DFT results

| Formula | Space group | System | Theory | Remark | Result |
|---|---|---|---|---|---|
| antipolar Pbca phase of ZrO2 with 6.25% Si substitution on the cation sublattice | - | εxx = εyy = +3% referred to the polar phase's (001) plane, this phase's own lowest-energy orientation, one SQS realization, Zr30Si2O64 | r²SCAN+rVV10 | not checked against measurements | shortest axis of the pseudocubic unit cell 4.894 Å; bpc (apc ≤ bpc ≤ cpc) 5.200 Å; longest edge of the pseudocubic cell 5.465 Å |
| free-standing Hf0.5Zr0.5O2 slab (parent phase: polar orthorhombic Pca21, orientation: (001), cation layers: 3) | - | spontaneous polarization along c, Hf/Zr/Hf/Zr plane sequence, bare slab | r²SCAN+rVV10 | not checked against measurements; it may have no barrier to the lower form; only metastable | E_vac(P+ face) − E_vac(P− face) -2.39 eV |
| clean Ge(100)-p(2×2) with buckled dimers | - | etch step CHF3(g) → CHF2 (on 1 Ge) + F (on 1 Ge) (CHF3 breaking its C-F bond), surface area of 1.28 nm² per cell | transition-state theory on r²SCAN+rVV10 | not checked against measurements | log10 of the rate in s⁻¹ at which a free site reacts over the barrier with the gas at 1 Torr, 25 °C -10.6; log10 of the rate in s⁻¹ at which a free site reacts over the barrier with the gas at 1 Torr, 250 °C -5.2; log10 of the rate in s⁻¹ at which a free site reacts over the barrier with the gas at 1 Torr, 600 °C -2.1; lg(k/s⁻¹) at 25 °C, reactant already adsorbed -4.1; lg(k/s⁻¹) at 250 °C, reactant already adsorbed 2.7; lg(k/s⁻¹) at 600 °C, reactant already adsorbed 6.4 |
| chd adsorbed on Ru/Si-terminated CsCl-type RuSi(110) | - | chd: 1,3-cyclohexadiene | r²SCAN+rVV10//rev-vdW-DF2 | the same calculation in rev-vdW-DF2 missed its lab check on binding energies | harmonic ΔG_ads at 200 °C, 10 Pa -0.26 eV; harmonic ΔG_ads at 300 °C, 10 Pa 0.02 eV; harmonic ΔG_ads at 400 °C, 10 Pa 0.30 eV |
| m-ZrO2 (space group P21/c) with substitutional Y at 6.25% and Si at 3.12% of cation sites plus charge-compensating vacancies at 1.56% of O sites | - | unstressed, disorder represented by a single Zr29Y2SiO63 quasirandom cell | r²SCAN+rVV10 | - | monoclinic β angle 99.3 deg; volume per cation site 35.46 Å3 |
| Al(CH3)3 on F-precovered Mo(110) (7.1 F/nm²) | - | in-plane cell area 1.12 nm² | optB88-vdW//rev-vdW-DF2 | the same calculation in rev-vdW-DF2 missed its lab check on clean surfaces; the layer rearranges into a higher form than its reference, and a lower one may exist; an adsorbed state may be short-lived | coverage-induced change in adsorption energy from the clean surface (positive if weaker) 0.42 eV |
| low-density a-InGaZnO4 (ρ = 4.75 g/cm³) | - | O atom (bonded to 2 In and 2 Zn at 2.01 to 2.57 Å), no defects, quench #7 | HSE06 on r²SCAN geometries | such values missed their lab check; a learned potential made the glass | oxygen-17 quadrupolar coupling C_Q -3.27 MHz |
| La in place of Zr at the 180° domain wall on (100) in polar orthorhombic (Pca21) ZrO2 | - | with the tetragonal pattern kept and the polar layers in register, charge -1, defect at (0, 0, 0) of the non-polar parent's cell, one defect per 51 Å² of wall | PBEsol on r²SCAN+rVV10 geometries | not checked against measurements; uncorrected for its images' field, which can attract the wall | absolute difference in defect energy between the two domains 0.007 eV |
| Σ3 (55-1)/(117)[1-10] asymmetric tilt grain boundary in rock-salt ZrN | - | - | LAK + Landauer transport | the same calculation in r2SCAN missed its lab check on pure metals' clean boundaries; may include another fault beside the boundary; a lower structure may exist | ASR (area-specific resistance) 2.09 fΩ m²; average reflection probability R for electrons incident from the (55-1) grain 70.6 %; average reflection probability R for electrons incident from the (117) grain 68.8 %; G/A (Landauer) 0.3344 ×10¹⁵ S/m² |
| amorphous In-Zn oxide (In:Zn = 2:1) | - | O atom (of a hydroxyl; neighbours In at 2.13 Å (which has 6 O), In at 2.22 Å (6 O); H at 0.991 Å; 0.99 Å from the defect) at interstitial H (charge -1; as a hydroxyl; nearest metals In at 2.6 Å, Zn at 2.7 Å, In at 2.7 Å, In at 2.7 Å and Zn at 2.8 Å) | LAK on r²SCAN geometries | such values missed their lab check; a learned potential made the glass; it may ionize in a larger cell; metals trap two of the electrons, and in HSE06 such forms are almost never as stable as charge +1 | oxygen-17 quadrupolar coupling C_Q -4.95 MHz; ηQ 0.25 |
| gaseous MoCl5 in the saturated vapor over solid Mo2Cl10 | - | molecular crystal, sp. gr. C2/m, Z(primitive) = 3 | r²SCAN+rVV10//rev-vdW-DF2 | the same calculation in rev-vdW-DF2 missed its lab check on differences between like compounds; melting and decomposition are ignored; the crystal's vibrations may need more k-points; the crystal's electronic state is unsure | equilibrium mole fraction at the temperature corresponding to a vapor pressure of 1 mmHg 1 |
| hydroxylated ZrO2(-111) in the monoclinic phase, with 4.5 bridging OH/nm² | - | reaction C4H12NOSi* + H2O → C4H13NOSi + OH* at a full inhibitor layer of bis(dimethylamino)dimethylsilane (bound by SiMe2(NMe2)2 + H* → SiC4H12N* + C2H7N; 2.3 per nm²), lateral cell area 1.33 nm², under 10 Pa of gas | transition-state theory on optB88-vdW//r²SCAN+rVV10 | r2SCAN+rVV10 missed its lab check on layers' densities and losses; a higher saddle may lie on the way | Arrhenius Ea of the reaction from the adsorbed state at 250 °C 1.41 eV; common logarithm of the forward reaction rate coefficient (per second, from the adsorbed state) at 250 °C -0.9; lg(k_rev/s⁻¹), T = 250 °C 2.8; log10 of the reactive uptake coefficient at 250 °C -9.3 |
| Si at the Al/TiN coincidence phase boundary with (111) planes facing each other and Ti-terminated TiN | - | on the highest-compression Al site, 1 solute per 0.90 nm², 13:12 surface-cell ratio, 16.1° in-plane rotation, TiN under -1.7% and -1.7% strain | DFT (r2SCAN) | not checked against measurements; an idealized interface, with no sites tried inside the TiN | energy of the segregated solute minus that of the solute on a substitutional site in bulk Al -0.10 eV |
| zinc-blende GaP | - | manganese-on-gallium substitution, lowest formation energy configuration for each q | DFT (r2SCAN) | not checked against measurements | lowest principal value of the force dipole tensor at defect charge q = 0 (positive when it dilates the crystal) -2.9 eV; middle principal value of the elastic dipole tensor Pij at q = 0 (positive = expands the crystal) 2.4 eV; largest principal value of the elastic dipole tensor in charge state 0 (positive for lattice expansion) 2.4 eV |
| RhH(PF3)3 adsorbed on Si-terminated MnP-type RhSi(011) (axes b < a < c) | - | - | optB88-vdW//rev-vdW-DF2 | the same calculation in rev-vdW-DF2 missed its lab check | formation energy w.r.t. Rh(s) + HF(g) + PH3(g) + H2(g) -8.30 eV |
| hexagonal Ti5Si3 (titanium silicide) | P6_3/mcm, hexagonal | nickel-on-silicon substitution | optB86b-vdW on r²SCAN geometries | not checked against measurements; a lower electronic state may exist | E_sol(Ni), μ_Ni = E_bulk(Ni), μ_Si = E_bulk(Si) 1.62 eV |
| gas-phase ion-pair formation e⁻ + n-C6H14 → nBu⁺ (rearranged) + C2H5⁻ + e⁻ | - | parent molecule: hexane | B2GP-PLYP-D3(BJ)//ωB97X-D3(BJ) | not checked against measurements | minimum energy thermochemically required for the reaction at 0 K 11.00 eV |
| Y,Mo-codoped polar orthorhombic ZrO2 (Pca2₁) with 12.5% Y and 6.25% Mo on the cation sites | - | zero stress, single Zr26Y4Mo2O64 SQS, homogeneous polarization switching via the tetragonal phase | r²SCAN+rVV10 | this method missed its lab check; the path passes a structure below both polar states; probably an upper bound; real films switch at far lower fields | forward-switching intrinsic Ec, from the steepest gradient of the energy–polarization path 9.3 MV/cm; intrinsic switching field from the maximum slope of the energy path, backward 10.7 MV/cm |
| amorphous silicon oxycarbide with 9% C and no H (modelled as Si42C10O64) | - | reaction Si-O + NH3 → Si-NH2 + H-O of one molecule with one Si-O bond, at one 1.61 Å bond picked as typical, with the attacked Si bonded to 4 O, and the leaving O to 2 Si at an angle of 122° to the bond | r²SCAN+rVV10 | this method missed its lab check on reaction energies; the glass is a bond-switching model; other bonds change too | ΔE_rxn (vs. free molecule + empty glass, negative = favourable) 0.93 eV |
| SiMe2(NMe2)2 adsorbed on amorphous SiO2 with 4.1 F per nm² | - | intact molecule, surface coverage 0.69 nm^-2 | HSE06-D3//r²SCAN+rVV10 | not checked against measurements; one small patch, and a learned potential made the glass; the surface is metastable, as it has a lower form | adsorption energy E_ads (negative = exothermic) -0.78 eV |
| hydroxylated wurtzite ZnO(0001), with 5.6 bridging OH per nm² | - | C atom (in C2H3O2; bonded to 2 O and C) of reacted acetic acid (split into C2H3O2 (on Zn) and H (on O)), coverage 0.92 per nm² | r²SCAN ΔSCF on r²SCAN+rVV10 geometries | not checked against measurements; the slab has an unscreened polarization field; other products may be lower | initial-state C 1s binding energy shift with respect to C bound to 2 O and another C in gaseous AcOH -1.30 eV |
| gallium zinc oxide (amorphous, 1 Ga per 5 Zn) | - | O atom (bonded to 1 Ga and 3 Zn; 3.39 Å from the defect) at an O vacancy (charge +2; the missing O was bonded to 4 Zn; nearest metals Zn at 1.9 Å, Zn at 2.4 Å, Zn at 2.7 Å, Zn at 2.8 Å and Ga at 3.1 Å) | HSE06 on r²SCAN geometries | such values missed their lab check; a learned potential made the glass; includes a lasting rearrangement of the glass | oxygen-17 quadrupolar coupling C_Q 2.32 MHz |
| an isolated pair of neutral S and Ti atoms | - | lowest electronic state found, relative to the separate atoms | scalar-relativistic CCSD(T) | not checked against measurements | interatomic potential energy U(r) at r = 1 Å 70.65 eV; interatomic potential energy U(r) at r = 1.1 Å 44.84 eV; interatomic potential energy U(r) at r = 1.2 Å 28.82 eV; interatomic potential energy U(r) at r = 1.3 Å 17.45 eV; interatomic potential energy U(r) at r = 1.4 Å 9.480 eV; interatomic potential energy U(r) at r = 1.5 Å 4.131 eV |
| B3 AlSb | - | silicon-on-aluminum substitution, charge state +1, free-carrier scattering neglected, defect concentration 1 × 10²⁰ cm⁻³ | HSE06 (partly with r²SCAN force constants) + T-matrix and Boltzmann transport | the same calculation in r2SCAN missed its lab check on dopants that give free carriers; the defect's scattering is probably a little low | 300 K lattice thermal conductivity with phonon MFPs boundary-limited to 20 nm 5.66 W/m-K; 300 K lattice thermal conductivity with phonon MFPs boundary-limited to 100 nm 14.9 W/m-K; 300 K lattice thermal conductivity with phonon MFPs boundary-limited to 1000 nm 33.4 W/m-K |